Crystal; Space group; System; Functional; Remark; Result
CoNiGa2 (102) surface; P4/mmm, #123; -; r²SCAN; -; E_vac − EF 4.7 eV
Pd5ZnAs; P4/mmm, #123; -; r²SCAN; -; net spin moment 0.0 μB/atom
Ga4SiSb2Te; I-42m; -; HSE06+D3; -; "computed direct band gap 1.32 eV; computed E_gap with SO coupling 0.89 eV; crystal density 5.36 g/cm3; ΔE vs. competing phases 26 meV per atom"
Ca2W3O8 (20-1) surface; Cm, #8; -; r2SCAN+rVV10; perhaps lowered by a distortion; surface energy per unit area 1.4 J/m^2
InSbS3; Pnma; -; a photodiode's simulation (drift-diffusion, with HSE06's gap and AMSET on r2SCAN's bands); -; "PD bandwidth 2.00 GHz; efficiency-bandwidth product 2.00 GHz; photodiode saturation current density 274.0 A/cm²; quantum efficiency η at λ = 355 nm 100 %"
BaLa2ZnO5; I4/mcm, #140; temperature: 300; GGA-PBEsol; -; PBEsol phonon thermal conductivity in the c direction at 300 K from the Boltzmann transport equation 2.43 W/(m·K)
ScRu4Sn3; I4/mmm, #139; -; Eliashberg theory (on r2SCAN's linear response, with PBEsol's spin-orbit correction); -; "Sommerfeld constant from r2SCAN with any spin-orbit coupling correction included 3.76 mJ/(mol K²); r2SCAN superconducting critical temperature from the anisotropic Eliashberg equations with any spin–orbit coupling (SOC) correction applied 0.0 K; electron-phonon interaction constant λ 0.07; Tc (isotropic Migdal–Eliashberg) 0.0 K; electron–phonon coupling constant times mean square phonon energy (r2SCAN, including any spin–orbit correction) 35 meV²; logarithmic moment ω_log of the Eliashberg spectral function at the r2SCAN level, after any spin-orbit correction 19.1 meV"
Sc2SbO; Pmmn, #59; -; the bands' velocities (r2SCAN, with PBEsol's spin-orbit correction); -; Drude plasma energy at the r2SCAN level, with any correction for the spin-orbit interaction 3.36 eV